We ran r2SCAN+rVV10 on a 4-atom In cluster on bare C54-TiSi$_2$(001) (most stable isomer not lying flat on the surface) (remark: the thin slab distorts; the surface is metastable, as it has a lower form) and found that its shortest In-In distance within the cluster is 2.87 Å, its shortest distance to a surface Si atom is 2.64 Å, its net Bader charge on the cluster is -0.04 e, its net Hirshfeld spin moment on the cluster is 0.0 μB and its adhesion energy against the free cluster frozen in this shape (positive if bound) is 5.75 eV.
When a 6-atom In cluster on β-Si3N4(10-10) with 4.5 NH2 and 4.5 NH per nm² (lowest heaped or upright form) is calculated with r2SCAN+rVV10, the shortest In-In distance within the cluster is 2.83 Å, the shortest distance to a surface N atom is 2.34 Å, the net Bader charge on the cluster is -0.03 e, the net Hirshfeld spin moment on the cluster is 0.0 μB and the adhesion energy against the free cluster frozen in this shape (positive if bound) is 2.01 eV.
When a 2-atom In cluster on monolayer 1T-SnS2 (lowest flat-lying form) is calculated with r2SCAN+rVV10, the shortest In-In distance within the cluster is 3.84 Å, the shortest distance to a surface S atom is 2.83 Å, the net Bader charge on the cluster is 1.33 e, the net Hirshfeld spin moment on the cluster is 0.0 μB and the adhesion energy against the free cluster frozen in this shape (positive if bound) is 3.54 eV.
When In_6/TiC(100) (clean surface) (most stable flat-lying geometry) is calculated with r2SCAN+rVV10, the shortest In-In distance within the cluster is 3.00 Å, the shortest distance to a surface C atom is 2.35 Å, the net Bader charge on the cluster is 1.09 e, the net Hirshfeld spin moment on the cluster is 0.0 μB and the adhesion energy against the free cluster frozen in this shape (positive if bound) is 8.47 eV.
When the In_3 cluster on a 1T-HfS$_2$ monolayer (most stable flat-lying geometry) is calculated with r2SCAN+rVV10, the shortest In-In distance within the cluster is 3.83 Å, the shortest distance to a surface S atom is 2.79 Å, the net Bader charge on the cluster is 1.98 e, the net Hirshfeld spin moment on the cluster is 0.0 μB and the adhesion energy against the free cluster frozen in this shape (positive if bound) is 4.63 eV.